Computed values

r²SCAN+SOC predicts that La$_5$YAu$_4$Ag$_2$ (I4mm, tetragonal) has a density of electronic states g(E) within roughly 0.4 eV on either side of the Fermi level of 0.824 states/eV per atom.

LDA predicts that TaAu (P4/nmm, tetragonal) (m/n superlattice, m = 4, n = 4) has a density of electronic states g(E) within roughly 0.4 eV on either side of the Fermi level of 0.577 states/eV per atom.

r²SCAN gives Co$_{10}$SiGe (C2/m, monoclinic) a density of electronic states g(E) within roughly 0.4 eV on either side of the Fermi level of 0.721 states/eV per atom, a degree of spin polarisation around E$_F$ of -53.39 %, a highest phonon frequency at q = 0 for the cell used in the calculation of 318.5 cm-1, a maximum local spin moment of 1.780 μB and a ΔH$_{mix}$ relative to Co$_5$Ge (Cmmm) and Co$_5$Si (Cmmm) of 2.754 meV/atom.

r²SCAN gives NbF4 (I4/mmm) a density of electronic states g(E) within roughly 0.4 eV on either side of the Fermi level of 0.525 states/eV per atom.

WC gives Au3Li (Fmmm) a density of electronic states g(E) within roughly 0.4 eV on either side of the Fermi level of 0.237 states/eV per atom.

r²SCAN gives Ag$_4$Cu$_4$BiSb$_3$ (P$\bar{4}$3m, cubic) a density of electronic states g(E) within roughly 0.4 eV on either side of the Fermi level of 0.362 states/eV per atom, a highest phonon frequency at q = 0 for the cell used in the calculation of 182.0 cm-1 and a ΔH$_{mix}$ relative to AgCuSb (F$\bar{4}$3m) and AgCuBi (F$\bar{4}$3m) of 0.274 meV/atom.

WC predicts that InGaAlBSb$_4$ (Pm, monoclinic) has a density of electronic states g(E) within roughly 0.4 eV on either side of the Fermi level of 0.091 states/eV per atom.

LDA predicts that CoNiCu$_4$ (P2/m, monoclinic) has a density of electronic states g(E) within roughly 0.4 eV on either side of the Fermi level of 0.809 states/eV per atom, a degree of spin polarisation around E$_F$ of -41.73 % and a maximum local spin moment of 1.332 μB.

r²SCAN+D3(BJ) gives HfVGa (P4/nmm, tetragonal) a density of electronic states g(E) within roughly 0.4 eV on either side of the Fermi level of 0.772 states/eV per atom.

SCAN+rVV10 predicts that LuScZnIn (I4/mmm, tetragonal) has a density of electronic states g(E) within roughly 0.4 eV on either side of the Fermi level of 0.596 states/eV per atom.

PBEsol predicts that WGe$_5$C$_6$ (C222, orthorhombic) has a density of electronic states g(E) within roughly 0.4 eV on either side of the Fermi level of 0.321 states/eV per atom.

r²SCAN+rVV10 gives Cr2InGaO8 (Imm2) a density of electronic states g(E) within roughly 0.4 eV on either side of the Fermi level of 0.297 states/eV per atom, a degree of spin polarisation around E$_F$ of 99.82 % and a maximum local spin moment of 1.384 μB.

PBEsol predicts that Ba$_4$MnZn$_3$Ge$_4$ (I$\bar{4}$2m, tetragonal) has a density of electronic states g(E) within roughly 0.4 eV on either side of the Fermi level of 0.321 states/eV per atom, a degree of spin polarisation around E$_F$ of 3.86 %, a Hill shear modulus of 22.98 GPa, an aggregate Young's modulus Y (VRH) of 55.66 GPa, an elastic constant C$_{11}$ of 83.60 GPa and an elastic constant C$_{12}$ of 1.79 GPa.

LDA predicts that Hf$_2$SnPtSe$_8$ (P2/m, monoclinic) has a density of electronic states g(E) within roughly 0.4 eV on either side of the Fermi level of 0.273 states/eV per atom.

PBEsol predicts that Mn$_2$Pt$_3$Cu (P4/mmm, tetragonal) has a density of electronic states g(E) within roughly 0.4 eV on either side of the Fermi level of 0.675 states/eV per atom, a Hill shear modulus of 94.93 GPa, an aggregate Young's modulus Y (VRH) of 246.2 GPa, a highest phonon frequency at q = 0 for the cell used in the calculation of 265.5 cm-1, a maximum local spin moment of 3.439 μB and a ν (Hill average) of 0.297.

rVV10 gives SnZr3STe7 (P3m1) (-3.6% biaxial strain in the (0001) plane) a density of electronic states g(E) within roughly 0.4 eV on either side of the Fermi level of 0.472 states/eV per atom, a ΔE vs. the undeformed cell of 20.17 meV/atom and a half-trace of the in-plane stress tensor (compression negative) of -2.786 GPa.

AM05 gives Ta$_3$Nb$_5$Au$_2$ (Amm2, orthorhombic) a density of electronic states g(E) within roughly 0.4 eV on either side of the Fermi level of 0.968 states/eV per atom.

SG4 predicts that Sc6AgAuIn4 (I4/mmm) has a density of electronic states g(E) within roughly 0.4 eV on either side of the Fermi level of 0.836 states/eV per atom.

PBEsol predicts that In$_2$AsSb (C2/m, monoclinic) has a density of electronic states g(E) within roughly 0.4 eV on either side of the Fermi level of 0.491 states/eV per atom.

PBEsol predicts that TiNbWAl (I$\bar{4}$m2, tetragonal) has a density of electronic states g(E) within roughly 0.4 eV on either side of the Fermi level of 0.639 states/eV per atom.

PBEsol predicts that Cu$_2$MnZrO$_4$ (Amm2, orthorhombic) has a density of electronic states g(E) within roughly 0.4 eV on either side of the Fermi level of 0.324 states/eV per atom and a highest phonon frequency at q = 0 for the cell used in the calculation of 611.4 cm-1.

LDA predicts that RuIr$_2$Zn$_6$Pd$_3$ (Cmmm, orthorhombic) has a density of electronic states g(E) within roughly 0.4 eV on either side of the Fermi level of 0.567 states/eV per atom.

PBEsol predicts that ZnZrRh (P4/nmm, tetragonal) has a density of electronic states g(E) within roughly 0.4 eV on either side of the Fermi level of 0.597 states/eV per atom and a highest phonon frequency at q = 0 for the cell used in the calculation of 242.0 cm-1.

PBEsol gives SrCaN$_2$H (P$\bar{1}$, triclinic) a density of electronic states g(E) within roughly 0.4 eV on either side of the Fermi level of 0.367 states/eV per atom, a Hill shear modulus of 22.76 GPa, an aggregate Young's modulus Y (VRH) of 58.27 GPa, a highest phonon frequency at q = 0 for the cell used in the calculation of 1303 cm-1, a ΔH$_{mix}$ relative to Sr$_2$N$_2$H (C2/c) and Ca$_2$N$_2$H (C2/c) of 9.016 meV/atom and a ν (Hill average) of 0.280.

r²SCAN gives GdCo$_2$Si$_2$ (P4/mmm, tetragonal) (at the lattice parameters of GdIr$_2$Si$_2$) a density of electronic states g(E) within roughly 0.4 eV on either side of the Fermi level of 0.636 states/eV per atom, a degree of spin polarisation around E$_F$ of 16.35 % and a maximum local spin moment of 7.198 μB.

rVV10 gives ZrSn$_3$Te$_5$Se$_3$ (P1, triclinic) a density of electronic states g(E) within roughly 0.4 eV on either side of the Fermi level of 0.535 states/eV per atom, a Hill shear modulus of 10.07 GPa, an aggregate Young's modulus Y (VRH) of 27.28 GPa, a highest phonon frequency at q = 0 for the cell used in the calculation of 207.5 cm-1, a ΔH$_{mix}$ relative to ZrSn$_3$Se$_8$ (P2/m) and ZrSn$_3$Te$_8$ (P2/m) of -13.76 meV/atom and a ν (Hill average) of 0.355.

rev-vdW-DF2 gives NbRuNiCu (P$\bar{1}$, triclinic) a density of electronic states g(E) within roughly 0.4 eV on either side of the Fermi level of 0.429 states/eV per atom.

r²SCAN predicts that HfZrH$_4$ (P4/mmm, tetragonal) has a density of electronic states g(E) within roughly 0.4 eV on either side of the Fermi level of 0.203 states/eV per atom, a highest phonon frequency at q = 0 for the cell used in the calculation of 1381 cm-1 and a ΔH$_{mix}$ relative to ZrH$_2$ (I4/mmm) and HfH$_2$ (I4/mmm) of -1.094 meV/atom.

r²SCAN predicts that Ba$_4$Ca$_3$ScSb$_4$ (I$\bar{4}$2m, tetragonal) (remark: doubtful: the average over energy may be far from the value at the Fermi level itself, and can even change the other way) has a density of electronic states g(E) within roughly 0.4 eV on either side of the Fermi level of 1.135 states/eV per atom.

r²SCAN+SOC gives Y$_6$PdPtAg$_4$ (I4/mmm, tetragonal) a density of electronic states g(E) within roughly 0.4 eV on either side of the Fermi level of 0.658 states/eV per atom and a ΔH$_{mix}$ relative to Y$_3$PdAg$_2$ (P4/mmm) and Y$_3$PtAg$_2$ (P4/mmm) of -3.389 meV/atom.

WC predicts that GaSb6P2As5 (R3m) has a density of electronic states g(E) within roughly 0.4 eV on either side of the Fermi level of 0.263 states/eV per atom.

WC predicts that PtCuTe$_4$ (P2/m, monoclinic) has a density of electronic states g(E) within roughly 0.4 eV on either side of the Fermi level of 0.539 states/eV per atom.